K3InP2 [Ibam] was studied in r²SCAN+rVV10 shifted to the HSE06 gap, where its refractive index at 589 nm (along a) equals 2.86, its refractive index at 589 nm (along b) equals 2.90 and its refractive index at 589 nm (along c) equals 2.97.
BeTlCl3 [C2/m, no. 12] was studied in r²SCAN+rVV10 shifted to the HSE06 gap, where its refractive index at 589 nm (at 34° from a) equals 1.92, its refractive index at 589 nm (at 36° from c) equals 1.94 and its refractive index at 589 nm (along b) equals 1.94.
Within r²SCAN+rVV10 shifted to the HSE06 gap, C8H18Cl2N2O2Zn [P-1, no. 2] is found to have a refractive index at 589 nm (at 34° from a) of 1.60, a refractive index at 589 nm (at 51° from b) of 1.63 and a refractive index at 589 nm (at 43° from b) of 1.65.
Within r²SCAN shifted to the HSE06 gap, La2MgPtO6 [R-3] is found to have a refractive index at 589 nm (across c) of 2.25 and a refractive index at 589 nm (along c) of 2.19.
NpPdCdO6 [P-31c, no. 163] was studied in r²SCAN shifted to the HSE06 gap, where its refractive index at 589 nm (across c) equals 2.75 and its refractive index at 589 nm (along c) equals 2.39.
Within r²SCAN shifted to the HSE06 gap, Sn5O2(PO4)2 [P-1] is found to have a refractive index at 589 nm (at 34° from c) of 2.01, a refractive index at 589 nm (at 56° from c) of 2.07 and a refractive index at 589 nm (at 30° from a) of 2.10.
CsNaV2Cl8 [R-3] was studied in r²SCAN+U+rVV10 shifted to the HSE06 gap, where its refractive index at 589 nm (across c) equals 1.76 and its refractive index at 589 nm (along c) equals 1.75.
Within r²SCAN shifted to the HSE06 gap, PbThP2O8 [P-1, no. 2] is found to have a refractive index at 589 nm (at 36° from c) of 1.87, a refractive index at 589 nm (at 38° from b) of 1.88 and a refractive index at 589 nm (at 6° from a) of 1.91.
Within r²SCAN+rVV10 shifted to the HSE06 gap, Rb2Sc2TiS6 [C2/m] is found to have a refractive index at 589 nm (perpendicular to the ab plane) of 2.41, a refractive index at 589 nm (along a) of 2.95 and a refractive index at 589 nm (along b) of 2.97.
Within r²SCAN+rVV10 shifted to the HSE06 gap, K8OI3Br3 [R-3m, no. 166] is found to have a refractive index at 589 nm (across c) of 1.63 and a refractive index at 589 nm (along c) of 1.64.
Within r²SCAN+rVV10 shifted to the HSE06 gap, GaLaTe2 [R-3m, no. 166] is found to have a refractive index at 589 nm (across c) of 3.99 and a refractive index at 589 nm (along c) of 3.97.
Within r²SCAN+U+rVV10 shifted to the HSE06 gap, CrGaTl2Cl6 [P-1, no. 2] is found to have a refractive index at 589 nm (at 23° from c) of 3.04, a refractive index at 589 nm (at 36° from a) of 3.48 and a refractive index at 589 nm (at 10° from b) of 3.53.
Within r²SCAN+rVV10 shifted to the HSE06 gap, InTl4SbCl12 [P4/mmm, no. 123] is found to have a refractive index at 589 nm (across c) of 2.08 and a refractive index at 589 nm (along c) of 2.12.
Within r²SCAN shifted to the HSE06 gap, InNa5O4 [Pbca, no. 61] is found to have a refractive index at 589 nm (along a) of 1.76, a refractive index at 589 nm (along b) of 1.74 and a refractive index at 589 nm (along c) of 1.75.
NpLa3Tl4S8 [R-3m, no. 166] was studied in r²SCAN+rVV10 shifted to the HSE06 gap, where its refractive index at 589 nm (across c) equals 2.77 and its refractive index at 589 nm (along c) equals 2.64.
Within r²SCAN+U+rVV10 shifted to the HSE06 gap, WCs2Br4Cl2 [C2/m, no. 12] is found to have a refractive index at 589 nm (at 15° from a) of 2.11, a refractive index at 589 nm (at 15° from b) of 2.17 and a refractive index at 589 nm (along c) of 2.27.
C12H14I6N2 [P-1] was studied in r²SCAN+rVV10 shifted to the HSE06 gap, where its refractive index at 589 nm (at 35° from b) equals 1.93, its refractive index at 589 nm (at 5° from a) equals 2.04 and its refractive index at 589 nm (at 25° from c) equals 3.73.
AgSr2O2Cl [R-3m, no. 166] was studied in r²SCAN shifted to the HSE06 gap, where its refractive index at 589 nm (across c) equals 1.93 and its refractive index at 589 nm (along c) equals 1.90.
BiInBa [P3m1, no. 156] was studied in r²SCAN+rVV10 shifted to the HSE06 gap, where its refractive index at 589 nm (across c) equals 4.24 and its refractive index at 589 nm (along c) equals 3.45.
terbium oxytelluride [I4/mmm, no. 139] was studied in r²SCAN shifted to the HSE06 gap, where its refractive index at 589 nm (across c) equals 2.80 and its refractive index at 589 nm (along c) equals 2.45.
Within r²SCAN+U+rVV10 shifted to the HSE06 gap, MnK2CsCl5 [I4/mcm, no. 140] is found to have a refractive index at 589 nm (across c) of 1.66 and a refractive index at 589 nm (along c) of 1.68.
Tl2CaUSe4 [P2/m] was studied in r²SCAN+rVV10 shifted to the HSE06 gap, where its refractive index at 589 nm (at 40° from a) equals 2.66, its refractive index at 589 nm (along b) equals 2.78 and its refractive index at 589 nm (at 23° from c) equals 2.78.
K2NpI6 [R-3] was studied in r²SCAN+rVV10 shifted to the HSE06 gap, where its refractive index at 589 nm (across c) equals 2.14 and its refractive index at 589 nm (along c) equals 2.15.
IrTlK2Br6 [R-3, no. 148] was studied in r²SCAN+rVV10 shifted to the HSE06 gap, where its refractive index at 589 nm (across c) equals 2.19 and its refractive index at 589 nm (along c) equals 2.13.
Within r²SCAN shifted to the HSE06 gap, TiAg2RbF8 [P-1, no. 2] is found to have a refractive index at 589 nm (at 12° from c) of 1.16, a refractive index at 589 nm (at 8° from a) of 1.62 and a refractive index at 589 nm (nearly perpendicular to the ac plane) of 1.76.
AlAgP2Se6 [C2, no. 5] was studied in r²SCAN+rVV10 shifted to the HSE06 gap, where its refractive index at 589 nm (perpendicular to the ab plane) equals 2.56, its refractive index at 589 nm (along b) equals 3.37 and its refractive index at 589 nm (along a) equals 3.37.
strontium metatantalate [P4/mmm, no. 123] was studied in r²SCAN shifted to the HSE06 gap, where its refractive index at 589 nm (across c) equals 2.13 and its refractive index at 589 nm (along c) equals 2.12.
PbRb4Br6 [R-3c, no. 167] was studied in r²SCAN+rVV10 shifted to the HSE06 gap, where its refractive index at 589 nm (across c) equals 1.84 and its refractive index at 589 nm (along c) equals 1.85.
TlBiP2S6 [P21] was studied in r²SCAN shifted to the HSE06 gap, where its refractive index at 589 nm (along b) equals 2.84, its refractive index at 589 nm (at 15° from a) equals 2.84 and its refractive index at 589 nm (at 16° from c) equals 2.97.
silver pyrosilicate [C2/m, no. 12] was studied in r²SCAN shifted to the HSE06 gap, where its refractive index at 589 nm (along b) equals 2.20, its refractive index at 589 nm (at 22° from a) equals 2.23 and its refractive index at 589 nm (at 38° from c) equals 2.28.
Within r²SCAN shifted to the HSE06 gap, RhLa4LiO8 [Cmmm, no. 65] is found to have a refractive index at 589 nm (along a) of 2.31, a refractive index at 589 nm (along b) of 2.10 and a refractive index at 589 nm (along c) of 2.36.
Within r²SCAN+rVV10 shifted to the HSE06 gap, Sr3Po2Se [P-3m1, no. 164] is found to have a refractive index at 589 nm (across c) of 2.69 and a refractive index at 589 nm (along c) of 2.68.